First-principles data

compound & space group & system & theory & remark & result & lab value \\
\hline
Co$_2$Ga$_2$Se$_5$ & P-3m1 & at 3 GPa & HSE06 & - & magnetic moment 0.22 μ_B/atom & - \\
ZrNb$_2$MoB$_4$ & R-3m & - & PET-OMAD-S (machine-learned potential) & - & lowest Γ-point phonon frequency excluding acoustic modes (imaginary reported as negative) 138.7 1/cm & - \\
GaVO$_4$ & I4$_1$/a & - & PBEsol & - & second-order elastic constant C$_{33}$ 18.39 GPa; second-order elastic constant C$_{44}$ 29.14 GPa; VRH Poisson's ratio 0.270; longitudinal sound speed in the polycrystalline material 4.410 km s⁻¹; transverse wave speed c$_T$ in a polycrystalline solid 2.474 km s⁻¹; Debye temperature derived from elastic moduli 357.7 K & - \\
Mo2V2FeCoGa2 & P-4m2 & - & PET-OMat-S (machine-learned potential) & - & lowest Γ-point phonon frequency excluding acoustic modes (imaginary reported as negative) 90.27 1/cm & - \\
Ni$_7$Ge & P-6m2 & - & LDA & - & magnetic moment 0.24 μ_B/atom & - \\
Sr$_2$SiO$_4$ & I4/mmm & - & vdW-DF-C09 & - & hole eff. mass (directional harmonic avg.) 1.134 m_0; shear modulus (VRH average) 87.19 GPa; isotropic Young's modulus in the Voigt–Reuss–Hill (VRH) scheme 216.8 GPa; second-order elastic constant C$_{11}$ 235.5 GPa; second-order elastic constant C$_{12}$ 91.48 GPa & - \\
Cu$_3$TeSe$_3$Br & R3m & - & PET-OMat-S (machine-learned potential) & - & formation enthalpy -0.18 eV per atom & - \\
Cr3Si-type Mo$_3$Pt & - & at 10 GPa & r2SCAN & - & calculated VBM–CBM gap 0.00 eV & Mo3Pt (A15, Pm-3n) at ambient pressure: band gap = 0 eV (a metal, no gap) \\
CuPt-ordered InAs$_{0.5}$Sb$_{0.5}$ & - & - & PBEsol & - & atomic volume 31.4 Å³/atom & - \\
BaZnInGa$_2$ & Imm2 & - & HSE06 & - & atomic volume 24.1 Å³/atom & - \\
Cd$_5$Hg$_3$Se$_6$Te$_2$ & R3m & +1.5% [1-100] uniaxial strain & HISS & - & calculated minimum direct band gap 0.499 eV; energy relative to the unstrained structure 1.095 meV per atom; uniaxial normal stress (compression negative) 0.774 GPa & - \\
ZrV$_4$Se$_{10}$ & P-3m1 & - & HSE06 & doubtful: it includes the strain energy of another functional's geometry & formation enthalpy -0.97 eV per atom & - \\